Computed values

compound & symmetry & case & theory & remark & ΔE$_{f}$ [eV] \\
\hline
Si & #141 & neutral Cu interstitial ($\mathrm{Cu_{i}}$), (001) biaxial strain ε = -0.8%, 32-atom cell, relative to the pure elements & DFT-PBEsol & - & 1.32 \\
InAlO$_{3}$ & #194 & neutral native O interstitial ($\mathrm{O_{i}}$), pure-element reservoirs, 30-atom supercell & MACE-MPA-0 (machine-learned potential) & doubtful & 1.80 \\
monoclinic ZrO$_{2}$ & - & neutral vacancy on the O sublattice ($\mathrm{V_{O}}$) (3-fold site), 24-atom supercell, O-rich conditions & DFT-PBE & - & 6.08 \\
CaBe2As2 & P-3m1 & neutral Ca interstitial, 45-atom cell, from the pure elements & DFT-r2SCAN & doubtful & 2.27 \\